Computed values

Ta(NMe2)5 adsorbed on fluorinated wurtzite ZnO(10-10), with 11.9 F per nm², coverage 0.50 per nm², intact
functional: r2SCAN+rVV10
remark: the gap nearly closes, so it's sensitive to the cell and method; the surface is metastable, as it has a lower form; a bond of the surface opens
shortest Ta(adsorbate)-F(surface) bond length: 2.29 Å
shortest N(adsorbate)-Zn(surface) bond length: 1.95 Å
largest change in tantalum-nitrogen bond length on adsorption: 0.290 Å
largest change in carbon-nitrogen bond length on adsorption: 0.035 Å
largest change in carbon-hydrogen bond length on adsorption: -0.016 Å